Task: estimate the r2SCAN+rVV10 result for Cu2At3 (No. 44).
Answer: L* value 37, CIE 1976 a* coordinate 2, yellowness (b*) -15 and CIELAB chroma C* 15

Q: What does DFT (r2SCAN) give for Zn2Ag2Mg3P4 (No. 164)?
A: The L* value is 71, the CIE 1976 a* coordinate is -1, the yellowness (b*) is -5 and the CIELAB chroma C* is 5.

Task: estimate the DFT (r2SCAN) result for Al9Pd2La3 (No. 71).
Answer: L* value 81, CIE 1976 a* coordinate 1, yellowness (b*) 2 and CIELAB chroma C* 2

Q: What does DFT (r2SCAN) give for PtPd6Ni (No. 123)?
A: The L* value is 88, the CIE 1976 a* coordinate is 2, the yellowness (b*) is 4 and the CIELAB chroma C* is 5.

Task: estimate the DFT (r2SCAN) result for Ru5W (No. 38).
Answer: L* value 85, CIE 1976 a* coordinate 0.00, yellowness (b*) -1 and CIELAB chroma C* 1

Q: What does DFT (r2SCAN) give for Sc8Ge3Te4S (No. 166)?
A: The L* value is 68, the CIE 1976 a* coordinate is 5, the yellowness (b*) is 1 and the CIELAB chroma C* is 5.

Task: estimate the DFT (r2SCAN) result for Ba6AgIn5 (Cmmm).
Answer: L* value 82, CIE 1976 a* coordinate -1, yellowness (b*) 3 and CIELAB chroma C* 4

Task: estimate the DFT (r2SCAN) result for AlCoTa (No. 189).
Answer: L* value 79, CIE 1976 a* coordinate 1, yellowness (b*) 0.00 and CIELAB chroma C* 1

Task: estimate the DFT (r2SCAN) result for GaPd6Ba2Ge (No. 12).
Answer: L* value 77, CIE 1976 a* coordinate -1, yellowness (b*) -4 and CIELAB chroma C* 4

Task: estimate the DFT (r2SCAN) result for FeMn2Nb3 (No. 123).
Answer: L* value 83, CIE 1976 a* coordinate 0.00, yellowness (b*) 1 and CIELAB chroma C* 1

Q: What does DFT (r2SCAN) give for InAg4Sr (No. 216)?
A: The L* value is 88, the CIE 1976 a* coordinate is -4, the yellowness (b*) is 3 and the CIELAB chroma C* is 5.

Task: estimate the DFT (r2SCAN) result for Mg2Au3In (P4/mmm).
Answer: L* value 94, CIE 1976 a* coordinate 0.00, yellowness (b*) 1 and CIELAB chroma C* 1

Task: estimate the DFT (r2SCAN) result for GaCu4Sc (No. 216).
Answer: L* value 87, CIE 1976 a* coordinate 1, yellowness (b*) 7 and CIELAB chroma C* 7

Q: What does DFT (r2SCAN) give for Y4COS2 (No. 10)?
A: The L* value is 50, the CIE 1976 a* coordinate is 5, the yellowness (b*) is -7 and the CIELAB chroma C* is 8.

Q: What does DFT (r2SCAN) give for SnIn8Mg2 (No. 123)?
A: The L* value is 95, the CIE 1976 a* coordinate is -1, the yellowness (b*) is 0.00 and the CIELAB chroma C* is 1.

Task: estimate the DFT (r2SCAN) result for InAuMg (No. 189).
Answer: L* value 89, CIE 1976 a* coordinate 0.00, yellowness (b*) -1 and CIELAB chroma C* 1

Q: What does DFT (r2SCAN) give for Zn4Cu2Y3 (No. 12)?
A: The L* value is 86, the CIE 1976 a* coordinate is -4, the yellowness (b*) is 26 and the CIELAB chroma C* is 27.

Q: What does DFT (r2SCAN) give for CuIr4Y2P3 (No. 115)?
A: The L* value is 75, the CIE 1976 a* coordinate is 0.00, the yellowness (b*) is 1 and the CIELAB chroma C* is 1.

Task: estimate the DFT (r2SCAN) result for PtY5S4 (No. 139).
Answer: L* value 70, CIE 1976 a* coordinate 9, yellowness (b*) 30 and CIELAB chroma C* 31

Task: estimate the DFT (r2SCAN) result for Ga2Cu2Ba (No. 139).
Answer: L* value 81, CIE 1976 a* coordinate 2, yellowness (b*) 5 and CIELAB chroma C* 5

Task: estimate the DFT (r2SCAN) result for AlCuPd4 (No. 65).
Answer: L* value 81, CIE 1976 a* coordinate 2, yellowness (b*) 6 and CIELAB chroma C* 6

Q: What does DFT (r2SCAN) give for PdRhSc2 (No. 123)?
A: The L* value is 72, the CIE 1976 a* coordinate is 0.00, the yellowness (b*) is 20 and the CIELAB chroma C* is 20.

Task: estimate the DFT (r2SCAN) result for Ti2O (dititanium monoxide) (No. 63).
Answer: L* value 78, CIE 1976 a* coordinate 1, yellowness (b*) 0.00 and CIELAB chroma C* 1

Q: What does DFT (r2SCAN) give for Ru2CaAs2 (No. 139)?
A: The L* value is 74, the CIE 1976 a* coordinate is 0.00, the yellowness (b*) is 1 and the CIELAB chroma C* is 1.